Computed values

With r2SCAN, we obtain for Na2HPO4·H2O [No. 2] a bulk over shear modulus of 1.98, a longitudinal sound speed of 5.53 km/s, a transverse sound speed of 3.04 km/s, a mean sound speed of 3.39 km/s, a Debye temperature of 469 K and a minimum lattice thermal conductivity of 1.4 W/(m K).
With r2SCAN+rVV10 shifted to the HSE06 gap, we obtain for Tl4CeBi3S8 [R-3m] a refractive index at long wavelengths of 3.18, an electronic permittivity of 10.1, a refractive index at 589 nm of 3.46, a birefringence at long wavelengths of 0.009, a birefringence at 589 nm of 0.110 and an onset of direct absorption at 1 per μm of 1.15 eV.
Calculations on GaFe2Zr2 [No. 127] with r2SCAN yield a bulk modulus of 114 GPa.
Calculations on Al2Ag2TeSe3 [No. 5] with GW (G0W0 from r2SCAN) yield a computed band gap of 2.49 eV.
Calculations on Pt4PdSr2As3 [No. 115] with r2SCAN yield a mean interband ε2 from 800 to 2500 nm of 22.
Calculations on Ir3Rh3V2 [No. 47] with r2SCAN yield a reflectance (450 nm) of 76 %, a reflectance (550 nm) of 73 %, a reflectance (633 nm) of 70 % and a reflectance (650 nm) of 69 %.
Calculations on Zn3Au4 [No. 166] with r2SCAN yield a wavelength (dip in reflectance) of 480 nm and a reflectance (dip in reflectance) of 67 %.
With r2SCAN, we obtain for ScB9N [R-3m] a shear modulus of 170 GPa, a Young's modulus of 410 GPa, a Poisson ratio of 0.21, a density of 2.99 g/cm³, a hydrostatic bulk modulus of 233 GPa and a universal anisotropy index of 0.33.
Calculations on Ta5W4Fe [P4/mmm] with r2SCAN yield a states at the Fermi level per eV per atom of its element (Ta 5d) of 0.40, a states at the Fermi level per eV per atom of its element (W 5d) of 0.57 and a states at the Fermi level per eV per atom of its element (Fe 3d) of 0.48.
Calculations on La6SiP2Se3 [No. 12] with r2SCAN+rVV10 yield an elastic constant (C46) of -10.0 GPa.
Calculations on Bi4Au3La3 [No. 220] with r2SCAN+rVV10 yield a mean Bader charge (La) of 1.60 e, a mean Bader charge (Au) of -1.04 e and a mean Bader charge (Bi) of -0.41 e.
With r2SCAN+rVV10, we obtain for C5H5Ag2Cl2NS [No. 14] a hole density of states mass of 13 m_e, an effective density of valence states at 300 K of 1.2e+21 per cm³ and a distance to the next valence band of 0.00 eV.
With r2SCAN, we obtain for one-dimensional long-period superstructure Cu3Pd [No. 123] a bulk modulus of 169 GPa.
With r2SCAN, we obtain for La2LiRbO4 [No. 63] a quadrupole coupling size (Li) of 0.140 MHz, a highest NQR line (Li) of 0.077 MHz, a field gradient Vzz (La) of 7.46 ×10²¹ V/m², a field gradient's asymmetry (La) of 0.25, a quadrupole coupling size (La) of 37.2 MHz and a highest NQR line (La) of 7.92 MHz.
Calculations on AuZr3Hf3Sb2 [No. 189] with r2SCAN yield a nearest neighbours (Hf–Au) of 2.72 Å, a nearest neighbours (Hf–Sb) of 2.95 Å and a nearest neighbours (Zr–Sb) of 3.02 Å.
With r2SCAN, we obtain for Mo6Nb5Hf [No. 71] a mean Bader charge (Hf) of 1.09 e, a mean Bader charge (Nb) of 0.55 e and a mean Bader charge (Mo) of -0.64 e.
With r2SCAN, we obtain for NbRhZn2 [Pmmn] an interband ε2 (3 eV) of 15 and an interband ε2 (5 eV) of 12.
Calculations on C8H8F4I2N2 [P21/c] with r2SCAN+rVV10 yield a formation energy of -0.35 eV/atom.
Calculations on PrOs2 [P63/mmc] with r2SCAN yield a mean Bader charge (Pr) of 1.47 e and a mean Bader charge (Os) of -0.74 e.
With r2SCAN, we obtain for NbHoO4 [No. 15] a field gradient Vzz (Nb) of -9.85 ×10²¹ V/m², a field gradient's asymmetry (Nb) of 0.53, a quadrupole coupling size (Nb) of 76.2 MHz and a highest NQR line (Nb) of 12.4 MHz.
Calculations on Pd5Mg2As2 [No. 123] with r2SCAN yield an electrons per atom (filled shells, Pd 4d) of 9.4, a band centre from the Fermi level (filled shells, Pd 4d) of -3.24 eV, an electrons per atom (filled shells, As 4s) of 1.6, a band centre from the Fermi level (filled shells, As 4s) of -12.30 eV, an electrons per atom (filled shells, As 4p) of 3.7 and a band centre from the Fermi level (filled shells, As 4p) of -4.77 eV.
Calculations on W3VB4 [No. 25] with r2SCAN yield an interband ε2 (0.5 eV) of 55, an interband ε2 (0.75 eV) of 44, an interband ε2 (1 eV) of 36, an interband ε2 (1.25 eV) of 27, an interband ε2 (1.5 eV) of 28 and an interband ε2 (2 eV) of 19.
With r2SCAN+U, we obtain for Ir2NiO6 [No. 150] a volume of 10.1 Å³/atom.
Calculations on AlCuPtMg [No. 216] with r2SCAN yield an interband ε2 (3 eV) of 15 and an interband ε2 (5 eV) of 5.3.